Simulation summary

When CsKMg2H2F4 (Pmmm) is calculated with r2SCAN+rVV10, the ΔHf is -2.47 eV per atom.
We ran r2SCAN on TlIn2Se4 (Fd-3m) and found that its ΔHf is -0.55 eV per atom.
We ran r2SCAN+U on RhVO4 (Cc) (no spin) and found that its ΔHf is -1.77 eV per atom.
When Pt2Ag4Zn (I4/mmm) is calculated with r2SCAN, the ΔHf is -0.20 eV per atom.
We ran PBEsol on Th5As4Se (I4/m) and found that its ΔHf is -1.44 eV per atom.
We ran r2SCAN+rVV10 on NaBC (P63/mmc) and found that its ΔHf is -0.13 eV per atom.
When Ag2MgGeO4 (I-4) is calculated with r2SCAN, the ΔHf is -1.48 eV per atom.
When V2O3 (Pbcn) is calculated with r2SCAN, the ΔHf is -2.60 eV per atom. As measured, V2O3 (R-3c) has a formation enthalpy of -296 kcal/mol (298 K).
We ran r2SCAN on Hg3V2O6 (P21/c) and found that its ΔHf is -1.71 eV per atom.
When KAlSn5 (P1) is calculated with r2SCAN+rVV10, the ΔHf is -0.12 eV per atom.
When Lu3TaNb2O12 (C2/c) is calculated with r2SCAN, the ΔHf is -3.46 eV per atom.
When CaTe2 (Pnnm) is calculated with r2SCAN, the ΔHf is -1.17 eV per atom.
When AgMnF6 (P-1) is calculated with r2SCAN+U, the ΔHf is -2.08 eV per atom.
When chalcopyrite ZnGeSb2 (I-42d) is calculated with HSE06+D3, the ΔHf is 0.01 eV per atom.
We ran r2SCAN on Fe2CoPt (P4/mmm) and found that its ΔHf is -0.22 eV per atom.
When Ti3ZnO (Cmcm) is calculated with r2SCAN, the ΔHf is -1.31 eV per atom.